Hf2Ga3 [Fdd2, #43], r2SCAN-optimized geometry with lattice parameters c < a < b by hybrid DFT (HSE06) -> ballistic-limit conductance per cross-sectional area, current crossing the (111) plane 0.443 ×10¹⁵ S/m²
one P atom on free-standing pristine monolayer h-BN, where it lands by rev-vdW-DF2 on r²SCAN+rVV10 geometries -> total magnetic moment 3 μ_B
reaction Ti(N(CH3)2)3(NH2)(Cp)* → Ti(N(CH3)2)3(Cp)* + NH2* on N/Ti-terminated TiN(100) by harmonic transition-state theory on optB88-vdW//rev-vdW-DF2 (remark: the same calculation in rev-vdW-DF2 missed its lab check on barriers) -> log10 of the rate constant of the forward reaction in s⁻¹ at 200 °C 10.7, log10 of the rate constant of the forward reaction in s⁻¹ at 300 °C 12.0, log10 of the rate constant of the forward reaction in s⁻¹ at 400 °C 12.9, log10 of the backward rate constant in site⁻¹ s⁻¹ at 300 °C and unit coverages 10.7
non-crystalline In-Ga oxide of metal composition In:Ga = 2:1, In atom (bonded to 6 O at 2.08 to 2.27 Å), quenched sample no. 1, free of defects by HSE06 on r²SCAN geometries (remark: such values missed their lab check, which had only other elements; a learned potential made the glass; the sign means little, as η is near 1) -> C_Q (e²qQ/h) of ¹¹⁵In 196 MHz
dissociative electron attachment to gas-phase SiF2Br yielding SiFBr⁻ + F by r²SCAN-D4//ωB97X-D3(BJ) (remark: not checked against measurements) -> thermochemical threshold Eth(0 K) 3.76 eV
clean Pt(111) by r²SCAN on r²SCAN+rVV10 geometries -> electron work function 5.79 eV
HfI4 adsorption on Si(100)-2×1 with a single Cl on each atom of every dimer, molecular adsorption, coverage 0.85 nm⁻² by HSE06-D3//r²SCAN+rVV10 (remark: not checked against measurements; at best metastable, as a reacted form is lower in r2SCAN+rVV10) -> binding energy to the surface (negative if bound) -0.65 eV
5-cation-layer brookite TiO2(111) slab in vacuum, indices in the a, b, c = 9.2, 5.4, 5.1 Å setting, adsorbate-free by r²SCAN+rVV10 (remark: not checked against measurements) -> average cation Bader charge in cation layer 1 from the surface (averaged over both surfaces) 2.29 e, average cation Bader charge in cation layer 2 from the surface (averaged over both surfaces) 2.34 e, average cation Bader charge in cation layer 3 from the surface (averaged over both surfaces) 2.35 e
bilayer of α-In2Se3 (fourfold side up) on α-In2Se3 (fourfold side down) in AbBcA AcBbA stacking, anion sites in capitals, lowest plane first, at a biaxial strain of -4% by rev-vdW-DF2 (remark: not checked against measurements; a layer's own planes slip at some shifts, so it may keep its form only by symmetry; sensitive to the choice of valence shells) -> stacking energy ΔE_stack relative to the AbBcA BaCcB registry 88.61 meV per unit cell, interlayer separation measured between the facing planes of atoms 3.742 Å
a-InGaZnO (In:Ga:Zn = 1:4:1), O atom (bonded to 2 In and 1 Ga; 3.64 Å from the defect) at interstitial H (charge -1; as H on metal; nearest metals Ga at 1.5 Å, Zn at 1.7 Å, Ga at 2.9 Å, Ga at 3.3 Å and Ga at 3.4 Å) by HSE06 on r²SCAN geometries (remark: such values missed their lab check; a learned potential made the glass; usually not the lowest form at this charge) -> ¹⁷O C_Q 5.03 MHz
the gas-phase dissociative ionization e⁻ + triaz → (CH3)2CHNN⁺ (as loosely held pieces) + NiPr + 2 e⁻, parent molecule: the neutral radical of the 1,3-diisopropyltriazenido ligand by B2GP-PLYP-D3(BJ)//ωB97X-D3(BJ) (remark: not checked against measurements) -> thermochemical threshold Eth(0 K) 7.84 eV
clean Si(001)-2×1 with a single Sn atom at the nearest non-bonded equivalent surface site, reaction PH3(g) → PH2* + H* (dissociative adsorption) at the two atoms of one dimer (bare Si and bare Si), lateral cell area of 2.36 nm² by r²SCAN+rVV10 (remark: the adsorbed state is at another site) -> ZPE correction to the activation barrier, relative to the adsorbed state -0.09 eV, zero-point energy correction to the adsorption energy before reaction 0.09 eV
surface dissociation step CHNH2* + * → CNH2* + H* on Co/Si-terminated CoSi(100) by harmonic transition-state theory on RPBE//rev-vdW-DF2 -> log10 of the rate constant of the forward reaction in s⁻¹ at 200 °C 5.9, log10 of the rate constant of the forward reaction in s⁻¹ at 300 °C 7.3, log10 of the rate constant of the forward reaction in s⁻¹ at 400 °C 8.3, log10 of the backward rate constant in site⁻¹ s⁻¹ at 300 °C and unit coverages 10.5
(11-20)-plane 180° domain wall of wz-Ga0.683Sc0.317N, armchair inversion domain boundary, single random configuration of 240 sites by r²SCAN+rVV10 -> average length of the bonds formed by Ga within a ferroelectric domain 1.962 Å, average length of the bonds formed by Sc within a ferroelectric domain 2.073 Å, d_mean(Ga) at the domain wall 1.958 Å, d_mean(Sc) at the domain wall 2.069 Å
V_O–H complex with a single H in low-density a-InGaZnO4 (density 4.75 g/cm³), q = +1, H–Ga = 1.65 Å, H–In = 1.97 Å, nearest O at 2.59 Å from H by DFT (r2SCAN) (remark: a learned potential made the glass; this method's wavenumbers just missed their lab check) -> maximum harmonic vibrational wavenumber of H 1732 cm-1, Bader net charge on hydrogen -0.47 e
a-Al2O3 (7.2 OH/nm²), Mo(C6H6)2 adsorbed, slab cell with a surface area of 1.11 nm² by transition-state theory on rev-vdW-DF2//r²SCAN+rVV10 (remark: not checked against measurements; a structure isn't fully relaxed; one patch of a glass that a learned potential made; the slab has a lower form) -> Arrhenius Ea for molecular desorption at 250 °C 0.68 eV, log10 of the molecular desorption rate constant in s⁻¹ at 150 °C 8.4, log10 of the molecular desorption rate constant in s⁻¹ at 250 °C 9.9, log10 of the molecular desorption rate constant in s⁻¹ at 350 °C 11.0, log10 of the molecular desorption rate constant in s⁻¹ at 450 °C 11.7